## O-vacancy defect near the interface of an amorphous ZrO<sub>2</sub> film on amorphous SiO<sub>2</sub>, 0.3 Å from interface 2 in a-SiO<sub>2</sub>, coordinated by 1 Si and 2 Zr, E<sub>F</sub> at the a-ZrO<sub>2</sub> VBM, chemical potential referenced to O<sub>2</sub> molecules
hybrid DFT (HSE06) results
remark: one site in one model; not checked against measurements
ΔE<sub>f</sub>, charge state +1: 2.60 eV
ΔE<sub>f</sub>, charge state 0: 5.72 eV

## CF adsorbed on CN-precovered Ru(0001) with 3.9 CN per nm², 1.02 nm² of surface per periodic cell
optB88-vdW//rev-vdW-DF2 results
remark: the same calculation in rev-vdW-DF2 missed its lab check on clean surfaces
formation energy (gas-phase references: CH<sub>4</sub>, HF, H<sub>2</sub>): 1.34 eV
ΔΔE_ads vs. clean surface (positive = weaker binding): 0.28 eV

## Mo(N(CH3)2)2 adsorbed on Mo/Si-terminated tetragonal MoSi2(110)
rev-vdW-DF2 results
remark: this method missed its lab check
formation energy relative to Mo(s), CH<sub>4</sub>(g), NH<sub>3</sub>(g) and H<sub>2</sub>(g): 2.46 eV

## interstitial hydrogen close to the interface of SiO<sub>2</sub> with the (1-100) face of 4H-SiC, interface 2, 5.6 Å into a-SiO<sub>2</sub>, charge +1: bonded to 1 O, charge -1: bonded to 1 O, E<sub>F</sub> at VBM of 4H-SiC, against gas-phase H<sub>2</sub> molecules
DFT (r2SCAN) results
remark: one site in one model; not checked against measurements
ΔE<sub>f</sub>, charge state +1: -0.15 eV

## CH<sub>3</sub>CCH<sub>2</sub> on η2-CuAl(001) with mixed Al/Cu termination (cell axes ordered b < c < a)
rev-vdW-DF2 results
remark: this method missed its lab check
ΔE<sub>f</sub> [CH<sub>4</sub>(g)/H<sub>2</sub>(g) reference]: 2.47 eV

## interstitial oxygen in amorphous indium gallium zinc oxide (In:Ga:Zn = 4:1:1), averaged over sites, E<sub>F</sub> = CBM, ½O<sub>2</sub> reference
hybrid DFT (HSE06) results
remark: a learned potential made the glass; not checked against measurements, and a related check on crystals missed
ΔE<sub>f</sub> (charge -2): -0.74 eV

## interstitial H near the interfaces of the ZrO<sub>2</sub>/SiO<sub>2</sub> stack on Si(001), 1.3 Å into the amorphous SiO2 from interface 1, the upper (001) face of Si against SiO2, bonded to 1 O at charge +1, bonded to 1 Si at charge -1, Fermi level at the VBM of Si, against H2 molecules
HISS results
remark: one site in one model; its rebonding leaves an atom further out short of a bond; not checked against measurements
ΔE<sub>f</sub>, charge state 0: 1.20 eV

## Ir(C2H4) adsorbed on Al/Ir-terminated IrAl(110) precovered with 5.9 AlCl per nm², 1.02 nm² cell
RPBE//rev-vdW-DF2 results
remark: the same calculation in rev-vdW-DF2 missed its lab check on clean surfaces
formation energy (reference species: Ir(s), CH<sub>4</sub>(g), H<sub>2</sub>(g)): 1.35 eV
ΔΔE_ads vs. clean surface (positive = weaker binding): -1.19 eV

## N(CH<sub>3</sub>)<sub>2</sub> on Al/Co-terminated CoAl(110) with 14.3 preadsorbed Al atoms/nm², 0.91 nm² of surface per periodic cell
optB88-vdW//rev-vdW-DF2 results
remark: the same calculation in rev-vdW-DF2 missed its lab check on clean surfaces
formation energy (gas-phase references: CH<sub>4</sub>, NH<sub>3</sub>, H<sub>2</sub>): 0.27 eV
ΔΔE_ads vs. clean surface (positive = weaker binding): -0.89 eV

## CH<sub>2</sub>OH(ads) on Ir(211) precovered with cyclopentadienyl (Cp) groups at 1.6 per nm², 1.82 nm² of surface per periodic cell
rev-vdW-DF2 results
remark: this method missed its lab check on clean surfaces
formation energy (gas-phase references: CH<sub>4</sub>, H<sub>2</sub>O, H<sub>2</sub>): 0.39 eV

## N_O near the SiO<sub>2</sub>/Si<sub>3</sub>N<sub>4</sub> interface, 5.2 Å into the amorphous SiO2 from interface 2, at a site bonded to 2 Si, Fermi level at the VBM of amorphous Si3N4, against N2 molecules and O2 molecules
DFT (r2SCAN) results
remark: one site in one model; not converged with the cell's size; not checked against measurements
ΔE<sub>f</sub>, charge state -1: 5.41 eV

## V_Al near the Al<sub>0.25</sub>Ga<sub>0.75</sub>N/GaN(0001) interface, with the Al<sub>0.25</sub>Ga<sub>0.75</sub>N pseudomorphic, 1.6 Å into the Al0.25Ga0.75N from interface 1, the Ga face, (0001), of GaN against Al0.25Ga0.75N, at a site bonded to 4 N, Fermi level at the VBM of GaN, against fcc Al
HISS results
remark: one site in one model; a hybrid's energy for a metal is a doubtful reference; not checked against measurements
ΔE<sub>f</sub>, charge state 0: 10.06 eV
ΔE<sub>f</sub>, charge state -1: 11.77 eV
ΔE<sub>f</sub>, charge state -2: 14.00 eV
ΔE<sub>f</sub>, charge state -3: 16.60 eV

## SiH<sub>3</sub>SiH<sub>2</sub> adsorbed on (111)-oriented, Ni/Si-terminated NiSi after prior adsorption of 1.7 CH<sub>2</sub>CHCH<sub>2</sub> per nm², 1.16 nm² of surface per periodic cell
optB88-vdW//rev-vdW-DF2 results
remark: the same calculation in rev-vdW-DF2 missed its lab check on clean surfaces
ΔE<sub>f</sub> [SiH<sub>4</sub>(g)/H<sub>2</sub>(g) reference]: -0.93 eV
ΔΔE_ads vs. clean surface (positive = weaker binding): 0.08 eV

## gallium on the aluminum site near the interface of a-Al<sub>2</sub>O<sub>3</sub> on a-InGaZn<sub>4</sub>O<sub>7</sub>, 5.1 Å into the amorphous Al2O3 from interface 2, at a site bonded to 5 O, Fermi level at the VBM of amorphous InGaZn4O7, against α-Ga and fcc Al
hybrid DFT (HSE06) results
remark: one site in one model; a hybrid's energy for a metal is a doubtful reference; not checked against measurements
ΔE<sub>f</sub>, charge state 0: 2.91 eV

## oxygen vacancy near the interface between Al<sub>2</sub>O<sub>3</sub> and As-terminated In<sub>0.5</sub>Ga<sub>0.5</sub>As(001), 5.2 Å into the amorphous Al2O3 from interface 1, the upper As-terminated (001) face of In0.5Ga0.5As against Al2O3, at a site bonded to 3 Al, Fermi level at the VBM of In0.5Ga0.5As, against O2 molecules
HISS results
remark: one site in one model; not converged with the cell's size; a lower structure may be missing; not checked against measurements
ΔE<sub>f</sub>, charge state +2: 4.72 eV

## interstitial H near the interface of amorphous Al2O3 on β-Ga2O3(-201), 4.3 Å into the β-Ga2O3 from interface 1, bonded to 1 O at charge +1, bonded to 2 Ga at charge -1, Fermi level at the VBM of β-Ga2O3, against H2 molecules
hybrid DFT (HSE06) results
remark: one site in one model; not checked against measurements
ΔE<sub>f</sub>, charge state +1: -3.04 eV
ΔE<sub>f</sub>, charge state -1: 5.70 eV